formula	system	theory	remark	result
Cu2O(100) with 5.6 bridging OH/nm² (model of native copper oxide)	reaction O-H* + MoCp2H2 → O-MoH(C5H5)2* + H2 (MoCp2H2 = bis(cyclopentadienyl)dihydridomolybdenum), 1.43 nm² cell, gas at 10 Pa	transition-state theory on rev-vdW-DF2//r2SCAN+rVV10	this method missed its lab check on sticking probabilities; a higher saddle may lie on the way; an unconfirmed saddle; with estimated vibrations	lg(r_net / s⁻¹) per site, competing pathways excluded, T = 150 °C -16.8; lg(r_net / s⁻¹) per site, competing pathways excluded, T = 250 °C -13.8; lg(r_net / s⁻¹) per site, competing pathways excluded, T = 350 °C -11.7; lg(r_net / s⁻¹) per site, competing pathways excluded, T = 450 °C -10.2
a-Si3N4 with 4.3 NH2/nm² and 4.3 NH/nm²	reaction [C2H2N3]* + HfCp(NMe2)3 → NMe2* + [C2H2N3]Hf(C5H5)(NMe2)2 (HfCp(NMe2)3 = (cyclopentadienyl)tris(dimethylamido)hafnium) at a full inhibitor layer of 1,2,4-triazole (bound by triazole + NH2* → C2H2N3* + NH3; 3.4 per nm²), 1.16 nm² cell, gas at 10 Pa	transition-state theory on optB88-vdW//r2SCAN+rVV10	not checked against measurements; from a constrained structure, not a true saddle; its edge-sharing tetrahedra may be unusually reactive; one patch of a glass that a learned potential made; the separated products may be too high; the slab has a lower form; with estimated vibrations	lg(r_net / s⁻¹) per site, competing pathways excluded, T = 150 °C -6.5; lg(r_net / s⁻¹) per site, competing pathways excluded, T = 250 °C -6.0; lg(r_net / s⁻¹) per site, competing pathways excluded, T = 350 °C -5.6
amorphous MoO3 with 4.1 OH per nm² (a model of molybdenum's native oxide)	reaction HfCp2Me2 → HfC12H16* (in which its Hf-C bond parts; HfCp2Me2 = bis(cyclopentadienyl)dimethylhafnium), 1.46 nm² cell, gas at 10 Pa	transition-state theory on optB88-vdW//r2SCAN+rVV10	r2SCAN+rVV10 missed its lab check on sticking probabilities; a spin crossing wasn't calculated; an upper limit; no saddle was found; one patch of a glass that a learned potential made	lg(r_net / s⁻¹) per site, competing pathways excluded, T = 150 °C 4.1; lg(r_net / s⁻¹) per site, competing pathways excluded, T = 250 °C 4.1; lg(r_net / s⁻¹) per site, competing pathways excluded, T = 350 °C 4.1; lg(r_net / s⁻¹) per site, competing pathways excluded, T = 450 °C 4.0
a-HfO2 with a surface OH coverage of 6.7 per nm²	reaction Ru(tmm)(CO)3 → Ru(tmm)(CO)2* + CO (Ru(tmm)(CO)3 = tricarbonyl(trimethylenemethane)ruthenium) at a full inhibitor layer of bis(dimethylamino)dimethylsilane (bound by SiMe2(NMe2)2 + H* → SiC4H12N* + C2H7N; 1.7 per nm²), less one molecule per cell,, 1.19 nm² cell, gas at 10 Pa	transition-state theory on r2SCAN+rVV10	not checked against measurements; a spectator ligand has slipped on or left its metal; one patch of a glass that a learned potential made; with estimated vibrations	lg(r_net / s⁻¹) per site, competing pathways excluded, T = 150 °C -10.2; lg(r_net / s⁻¹) per site, competing pathways excluded, T = 250 °C -8.2; lg(r_net / s⁻¹) per site, competing pathways excluded, T = 350 °C -6.9
a-SiO2 with a surface OH coverage of 4.1 per nm²	reaction O-[C3H9Si]* + Ta(NMe2)5 → O-Ta(NMe2)4* + [C3H9Si]NMe2 (Ta(NMe2)5 = pentakis(dimethylamido)tantalum) at a full inhibitor layer of (dimethylamino)trimethylsilane (bound by SiMe3(NMe2) + H* → SiC3H9* + C2H7N; 2.8 per nm²), 1.45 nm² cell, gas at 10 Pa	transition-state theory on HSE06-D3(BJ)//r2SCAN+rVV10	not checked against measurements; from a constrained structure, not a true saddle; one patch of a glass that a learned potential made; the final products' energy is unknown; the slab has a lower form; with estimated vibrations	lg(r_net / s⁻¹) per site, competing pathways excluded, T = 150 °C -39.7; lg(r_net / s⁻¹) per site, competing pathways excluded, T = 250 °C -32.7; lg(r_net / s⁻¹) per site, competing pathways excluded, T = 350 °C -27.9
O-Ru(CO)3(tmm·H)* on amorphous Al2O3 (7.2 OH nm⁻²) formed by chemisorption of Ru(tmm)(CO)3 at a surface O-H site	reaction Ru(CO)3(tmm·H)* + H2 → RuH(CO)3* + tmm·H2, 1.11 nm² cell, gas at 10 Pa	transition-state theory on rev-vdW-DF2//r2SCAN+rVV10	not checked against measurements; one patch of a glass that a learned potential made; the precursor's own reaction is doubtful; the slab has a lower form	lg(r_net / s⁻¹) per site, competing pathways excluded, T = 150 °C -12.2; lg(r_net / s⁻¹) per site, competing pathways excluded, T = 250 °C -9.2; lg(r_net / s⁻¹) per site, competing pathways excluded, T = 350 °C -7.2; lg(r_net / s⁻¹) per site, competing pathways excluded, T = 450 °C -5.8
pristine TiN(100)	reaction Mo(MeCp)(CO)2(NO) → O* + C8H7MoNO2* (Mo(MeCp)(CO)2(NO) = dicarbonyl(methylcyclopentadienyl)(nitrosyl)molybdenum) at a full inhibitor layer of acetylacetone (enol) (bound by Hacac → C5H7O2* + ½ H2; 3.4 per nm²), less one molecule per cell,, 1.78 nm² cell, gas at 10 Pa	transition-state theory on r2SCAN+rVV10	not checked against measurements; from a constrained structure, not a true saddle; the rate leaves out the wait in a deeper state, so may be far too fast; the top may be a constrained point on the way into the layer; with estimated vibrations	lg(r_net / s⁻¹) per site, competing pathways excluded, T = 150 °C -2.0; lg(r_net / s⁻¹) per site, competing pathways excluded, T = 250 °C -2.2; lg(r_net / s⁻¹) per site, competing pathways excluded, T = 350 °C -2.3
bare copper(111)	reaction [C4H9S]* + HfCl4 → Cl* + [C4H9S]HfCl3 at a full inhibitor layer of butanethiol (bound by BuSH → C4H9S* + ½ H2; 6.1 per nm²), less one molecule per cell,, 1.48 nm² cell, gas at 10 Pa	transition-state theory on r2SCAN+rVV10	not checked against measurements; from a constrained structure, not a true saddle; the products lie above the transition state; the separated products may be too high; the top may be a constrained point on the way into the layer; with estimated vibrations	lg(r_net / s⁻¹) per site, competing pathways excluded, T = 150 °C -6.2; lg(r_net / s⁻¹) per site, competing pathways excluded, T = 250 °C -5.2; lg(r_net / s⁻¹) per site, competing pathways excluded, T = 350 °C -4.4
bare ruthenium(0001)	reaction HfCp(NMe2)3 → C11H22HfN3* + H* (by C-H scission; HfCp(NMe2)3 = (cyclopentadienyl)tris(dimethylamido)hafnium) at a full inhibitor layer of methanesulfonic acid (bound by MeSO3H → CH3SO3* + ½ H2; 5.7 per nm²), 1.57 nm² cell, gas at 10 Pa	transition-state theory on r2SCAN+rVV10	not checked against measurements; a higher saddle may lie on the way; a product has no bond to the surface, and might desorb; an inhibitor lifts off the surface, over an unknown barrier; assumes that the H is carried off; includes a rearrangement of the surface; the inhibitors move aside, over an unknown barrier; with estimated vibrations	lg(r_net / s⁻¹) per site, competing pathways excluded, T = 150 °C -13.3; lg(r_net / s⁻¹) per site, competing pathways excluded, T = 250 °C -12.1; lg(r_net / s⁻¹) per site, competing pathways excluded, T = 350 °C -11.3
bare molybdenum(110)	reaction [C5H4N]* + Mo(NtBu)2(NMe2)2 → NMe2* + [C5H4N]Mo(NtBu)2(NMe2)* (Mo(NtBu)2(NMe2)2 = bis(tert-butylimido)bis(dimethylamido)molybdenum) at a full inhibitor layer of pyridine (bound by pyridine → C5H4N* + ½ H2; 4.6 per nm²), 1.54 nm² cell, gas at 10 Pa	transition-state theory on rev-vdW-DF2//r2SCAN+rVV10	not checked against measurements; from a constrained structure, not a true saddle; the final products' energy is unknown; with estimated vibrations	lg(r_net / s⁻¹) per site, competing pathways excluded, T = 150 °C -60.7; lg(r_net / s⁻¹) per site, competing pathways excluded, T = 250 °C -50.4; lg(r_net / s⁻¹) per site, competing pathways excluded, T = 350 °C -43.3
hydroxylated monoclinic ZrO2(-111) facet bearing 4.5 bridging OH groups per square nanometer	reaction C4H12NOSi* + H2O → C4H13NOSi + OH* at a full inhibitor layer of bis(dimethylamino)dimethylsilane (bound by SiMe2(NMe2)2 + H* → SiC4H12N* + C2H7N; 2.3 per nm²), 1.33 nm² cell, gas at 10 Pa	transition-state theory on HSE06-D3(BJ)//r2SCAN+rVV10	r2SCAN+rVV10 missed its lab check on layers' densities and losses; a higher saddle may lie on the way	lg(r_net / s⁻¹) per site, competing pathways excluded, T = 150 °C -7.7; lg(r_net / s⁻¹) per site, competing pathways excluded, T = 250 °C -5.4; lg(r_net / s⁻¹) per site, competing pathways excluded, T = 350 °C -4.4; lg(r_net / s⁻¹) per site, competing pathways excluded, T = 450 °C -3.7
O-Ru(CO)3(tmm·H)* on amorphous TiO2 (4.1 OH nm⁻²) formed by chemisorption of Ru(tmm)(CO)3 at a surface O-H site	reaction Ru(CO)3(tmm·H)* + H2 → RuH(CO)3* + tmm·H2, 1.46 nm² cell, gas at 10 Pa	transition-state theory on optB88-vdW//r2SCAN+rVV10	not checked against measurements; one patch of a glass that a learned potential made; with estimated vibrations	lg(r_net / s⁻¹) per site, competing pathways excluded, T = 150 °C -12.0; lg(r_net / s⁻¹) per site, competing pathways excluded, T = 250 °C -9.1; lg(r_net / s⁻¹) per site, competing pathways excluded, T = 350 °C -7.1; lg(r_net / s⁻¹) per site, competing pathways excluded, T = 450 °C -5.7
bare tungsten(110)	reaction [C5H14NSi]* + Ta(NtBu)(NMe2)3 → NMe2* + [C5H14NSi]Ta(NtBu)(NMe2)2* (Ta(NtBu)(NMe2)3 = (tert-butylimido)tris(dimethylamido)tantalum) at a full inhibitor layer of (dimethylamino)trimethylsilane (bound by SiMe3(NMe2) → SiC5H14N* + ½ H2; 2.0 per nm²), 1.48 nm² cell, gas at 10 Pa	transition-state theory on r2SCAN+rVV10	not checked against measurements; from a constrained structure, not a true saddle; the final products' energy is unknown; with estimated vibrations	lg(r_net / s⁻¹) per site, competing pathways excluded, T = 150 °C -29.8; lg(r_net / s⁻¹) per site, competing pathways excluded, T = 250 °C -25.4; lg(r_net / s⁻¹) per site, competing pathways excluded, T = 350 °C -22.4
AlN(0001) with 0.75 ML NH2 + 0.25 ML NH3 on the surface Al atoms	reaction NH2* + EtOH → OEt* + NH3 (EtOH = ethanol), 1.00 nm² cell, gas at 10 Pa	transition-state theory on ωB97M-V//r2SCAN+rVV10	r2SCAN+rVV10 missed its lab check on sticking probabilities; an unconfirmed saddle; the polar slab has an unscreened field; with estimated vibrations	lg(r_net / s⁻¹) per site, competing pathways excluded, T = 150 °C -31.4; lg(r_net / s⁻¹) per site, competing pathways excluded, T = 250 °C -25.6; lg(r_net / s⁻¹) per site, competing pathways excluded, T = 350 °C -21.6; lg(r_net / s⁻¹) per site, competing pathways excluded, T = 450 °C -18.8
bare cobalt(0001)	reaction [C4H7O]* + Ru(EtCp)2 → EtCp* + [C4H7O]Ru(EtCp)* (Ru(EtCp)2 = bis(ethylcyclopentadienyl)ruthenium) at a full inhibitor layer of butanal (bound by butanal → C4H7O* + ½ H2; 6.1 per nm²), 1.47 nm² cell, gas at 10 Pa	transition-state theory on rev-vdW-DF2//r2SCAN+rVV10	not checked against measurements; a structure isn't fully relaxed; a surface atom is drawn up, over an unknown barrier; from a constrained structure, not a true saddle; the final products' energy is unknown; with estimated vibrations	lg(r_net / s⁻¹) per site, competing pathways excluded, T = 150 °C -101.6; lg(r_net / s⁻¹) per site, competing pathways excluded, T = 250 °C -82.4; lg(r_net / s⁻¹) per site, competing pathways excluded, T = 350 °C -69.4
H-terminated Si(100)-(2×1), one H per surface dimer atom	reaction SiH2I2 → SiH2I* + I* (opening one of the surface's Si-Si bonds), 1.18 nm² cell, gas at 10 Pa	transition-state theory on ωB97M-V//r2SCAN+rVV10	r2SCAN+rVV10 missed its lab check on sticking probabilities; with estimated vibrations	lg(r_net / s⁻¹) per site, competing pathways excluded, T = 150 °C -19.4; lg(r_net / s⁻¹) per site, competing pathways excluded, T = 250 °C -15.7; lg(r_net / s⁻¹) per site, competing pathways excluded, T = 350 °C -13.2; lg(r_net / s⁻¹) per site, competing pathways excluded, T = 450 °C -11.3